Computed values

[DFT-r2SCAN] half-Heusler ZrCoSb, silicon-on-antimony substitution (SiSb), substitution level 1/8: substitution energy E_sub = 0.92 eV
[revTPSS] 3R-MoSSe, 2D sheet, N = 3 layers (remark: doubtful): valence band maximum below the vacuum level = 3.82 eV
[DFT-r2SCAN] SnSiO4 (P21212), (010) surface, 9.8 Å film: valence band maximum below the vacuum level = 7.38 eV
[DFT-PBEsol] Al2 Ga1 In1 Sb4 (R3m), (112̄0) slab, thickness t = 11.0 Å: valence band maximum below the vacuum level = 4.71 eV
[DFT-PBEsol] h-MgO, (101̄0) slab, thickness t = 18.1 Å: electron affinity (EA) = 2.14 eV [expt.: MgO (Fm-3m): electron affinity = 0.85 eV]
[DFT-PBE] Cs2 I9 Rb1 Sn3 (P3̄m1): direction-averaged hole mass mh (harmonic mean) = 0.046 m0
[DFT-PBEsol] Ga1 In1 Se1 Te1 (Ima2): volume per atom = 26.6 Å³/atom
[PBE+D4] InAlCTe (R3m): electronic DOS in a window of about ±0.2 eV centered on the Fermi energy = 0.270 states/eV per atom, average Fermi velocity = 7.360 10⁵ m/s
[DFT-PBEsol] beta-K2SO4-type Ba₂SiO₄, neutral barium-site vacancy (VBa) (20-fold site), 28-site supercell, all Δμ = 0 relative to the elemental phases: ΔEf = 8.66 eV
[DFT-r2SCAN] C1 Hf2 N3 Ti2 (R3̄m), (112̄0) slab, thickness t = 7.8 Å: work function = 3.27 eV
[PW91] Cr1 Ta3 Te8, 2D sheet (remark: not the ground state): electronic DOS in a window of about ±0.4 eV centered on the Fermi energy = 0.488 states/eV per atom, spin polarisation of the electronic states near the Fermi level = 19.88 %, maximum local spin moment = 2.422 μB
[DFT-PBEsol] Ge3 Si2 Sn1 (Cm), aluminum-on-silicon substitution (AlSi) (site 2 of 3), Al doping level: 25%: length of lattice vector a = 7.066 angstrom, length of lattice vector b = 12.21 angstrom, unit cell dimension c = 7.030 angstrom, ⟨d⟩ from the doped site to its 4 NNs = 2.500 angstrom, relative variation of the volume per atom = 1.503 %
[DFT-PBEsol] O4 Ti1 V1 (P4̄2₁m), (100) slab, thickness t = 6.8 Å: surface energy = 0.80 J/m²
[DFT (LDA)] HfZrSe2Te2 (C2/m), sheet, 2 layers: electronic DOS in a window of about ±0.2 eV centered on the Fermi energy = 0.191 states/eV per atom
[RPBE] Al1 Ga1 Li2 O4 (C222₁), titanium-on-aluminum substitution (TiAl), Ti doping level: 25% (remark: doubtful): net spin magnetisation per cell = 0.926 μB
[DFT (LDA)] Cl2 K1 Rb1 (P4/mmm): length of lattice vector a = 4.405 angstrom, unit cell dimension c = 6.229 angstrom, density = 2.685 g cm⁻³, average nearest-neighbour interatomic distance = 3.115 angstrom, shortest interatomic distance = 3.115 angstrom [expt.: K0.5Rb0.5Cl (alloy, rock salt, Fm-3m): density = 2.434 g/cm³ (300 K, X-ray density)]
[DFT-PBE] HfZr4C2N3 (Cm), neutral H interstitial, 30-atom cell: electronic DOS in a window of about ±0.4 eV centered on the Fermi energy = 0.256 states/eV per atom
[DFT-PBE] Nb1 O4 Y1 (P2₁) (remark: doubtful: it includes the strain energy of another functional's geometry): E_form = -3.06 eV/atom
[vdW-DF-cx] Pb1 Pd2 Y2 (P4/mbm), (100) slab, thickness t = 11.6 Å: work function = 2.71 eV
[optB88-vdW] GeC (C2): electronic DOS in a window of about ±0.4 eV centered on the Fermi energy = 0.284 states/eV per atom
[optB86b-vdW] Co1 Ge1 Pt1 Si1 (Pmn2₁), (100) slab, thickness t = 8.7 Å (remark: doubtful: it includes the strain energy of another functional's geometry): surface energy = 2.05 J/m²
[DFT (LDA)] 3C-SiC (F-43m): maximum zone-centre phonon frequency ω_max of the modelled cell = 834.1 1/cm
[DFT-r2SCAN] L12 PtAu₃, neutral gold-site vacancy (VAu), 32-atom host supercell: average outward relaxation of the first-neighbor shell around the defect = -0.056 angstrom, greatest distance moved by any host atom = 0.099 angstrom
[DFT (LDA)] As1 In2 Sb1 (P4̄m2): length of lattice vector a = 4.428 angstrom, unit cell dimension c = 12.45 angstrom
[DFT-PBE] zinc-blende SnGe: volume per atom = 30.0 Å³/atom
[DFT-PBE] Mo1 Ta1 W1 (Fmm2), (010) slab, thickness t = 9.2 Å: electronic DOS in a window of about ±0.2 eV centered on the Fermi energy = 0.734 states/eV per atom
[DFT-PBEsol] CdCr2S4 (I41/amd), Fe substituting for Cd, 1 in 4: net spin magnetisation per cell = 28 μB, maximum local spin moment = 3.059 μB
[PET-MAD-S 1.6 (machine-learned potential)] Au1 Cu1 Sn2 (P3m1), neutral copper antisite on the tin site (CuSn) (site 4 of 6), 36-site supercell, all Δμ = 0 relative to the elemental phases: ΔEf = 1.25 eV
[DFT-PBEsol] P1 Sn1 Sr1 (P4/nmm), (100) slab, thickness t = 10.8 Å: average nearest-neighbour interatomic distance = 2.631 angstrom, film thickness measured between the outermost atomic centers = 8.596 angstrom, shortest interatomic distance = 2.411 angstrom
[DFT-PBE] Ba1 O6 Sr1 Ti2 (Fm3̄m): maximum zone-centre phonon frequency ω_max of the modelled cell = 749.6 1/cm
[DFT-PBE] zinc-blende GaBi (F-43m), Ti substituting for Ga, 1 in 16 (remark: doubtful): net spin magnetisation per cell = 0.612 μB, maximum local spin moment = 0.608 μB
[PET-OMat-S (machine-learned potential)] HfTiGeSi3 (C2), (100) surface, 6.5 Å film: surface energy = 1.60 J/m²